LDA on r2SCAN+rVV10 geometries gives a freestanding (010)-oriented HfO2 thin film 6 cation layers thick, cut from the ferroelectric orthorhombic Pca2_1 phase (polar axis c, with 2 H2O taken up on each face per 26 Å² cell) (remark: the same calculation in r2SCAN+rVV10 missed its lab check) a surface energy γ (mean of both faces, relative to the crystal and free H2O at 0 K) of -0.50 J/m^2 and a total-energy change on adsorption per H2O added to the pristine slab (negative if stabilizing) of -2.158 eV.